* In4Se3S, sheet, +1% biaxial strain in its plane: PBE (remark: doubtful) hole mass (harmonic mean over directions) 3.441 m_e
* Al4PAs3 (Pmm2): PBEsol (remark: doubtful) hole mass (harmonic mean over directions) 0.278 m_e
* Sc2GeHfO7 (Cm), ε_biax = +2% in the (001) plane, all other strains zero: PBE (remark: doubtful) hole mass (harmonic mean over directions) 3.890 m_e
* ordered PbHf0.5Ti0.5O3 (P4/mmm): r2SCAN+rVV10 hole mass (harmonic mean over directions) 0.453 m_e
* lead monoselenide (PbSe), sheet, uniaxially strained in-plane by -1%, normal to a shortest lattice vector: rVV10 hole mass (harmonic mean over directions) 0.132 m_e, energy relative to the unstrained cell 0.578 meV/atom, uniaxial stress, positive in tension -0.326 N/m
* ordered Mg2Sn0.5Si0.5O4 (P2/m), pressurized to 12 GPa: PBE hole mass (harmonic mean over directions) 1.422 m_e
* hexagonal lanthanum sesquioxide (P-3m1), -1% (0001) biaxial strain: WC (remark: doubtful) hole mass (harmonic mean over directions) 1.643 m_e
* B3PSb2 (P3m1), +2% (0001) biaxial strain: LDA hole mass (harmonic mean over directions) 0.232 m_e
* As2FeAlO6 (R3m): PBEsol (remark: doubtful) hole mass (harmonic mean over directions) 2.971 m_e
* PSN (Pb2ScNbO6) (P4/mmm): rSCAN (remark: doubtful) hole mass (harmonic mean over directions) 0.506 m_e
* Ruddlesden–Popper Sr3Ti2O7 (I4/mmm), -0.8% uniaxial deformation along [110]: LAK hole mass (harmonic mean over directions) 1.442 m_e
* LiCO2 (P2_1/c): rev-vdW-DF2 hole mass (harmonic mean over directions) 1.771 m_e
* Mg2HfSiO6 (R3): RPBE (remark: doubtful) hole mass (harmonic mean over directions) 3.051 m_e
* ordered Ga1.5Al0.5O3 (R3), -1% (0001) biaxial strain: PBE hole mass (harmonic mean over directions) 1.424 m_e, energy relative to the unstrained cell 3.159 meV/atom, mean in-plane stress, positive in tension -4.873 GPa
* Hf3Se2S4 (P-1): GLLB-SC hole mass (harmonic mean over directions) 0.773 m_e
* ordered Sn0.25Si0.75O2 (C2/m), shear strain of +3% between the [100] and [010] directions: LDA hole mass (harmonic mean over directions) 1.427 m_e
* orthorhombic zinc silicon nitride (Pna2_1): r²SCAN hole mass (harmonic mean over directions) 1.173 m_e
* BePb2S2Se (P3m1): PBEsol hole mass (harmonic mean over directions) 0.581 m_e
* AlB5N6 (R32), +1.6% uniaxial deformation along [11-20], cell otherwise fixed: GFN1-xTB (tight binding) hole mass (harmonic mean over directions) 1.448 m_e, energy relative to the unstrained cell 5.082 meV/atom, uniaxial stress, positive in tension 9.777 GPa
* Li2MgSi2O6 (R-3), pressurized to 9 GPa: PBE+D3 hole mass (harmonic mean over directions) 2.115 m_e
* SrAl2ZrO6 (P4/mmm), pressurized to 2 GPa: r2SCAN+D3(BJ) hole mass (harmonic mean over directions) 0.810 m_e
* ordered Hf0.5Zr0.5O2 (P-4m2): LDA (remark: doubtful) hole mass (harmonic mean over directions) 1.233 m_e
* ordered SrHf0.5Ti0.5O3 (I4/m): PW91 hole mass (harmonic mean over directions) 2.022 m_e
* ordered Hf0.75Zr0.25O2 (P-42m), -2% uniaxial deformation along [001]: PBEsol (remark: doubtful) hole mass (harmonic mean over directions) 1.959 m_e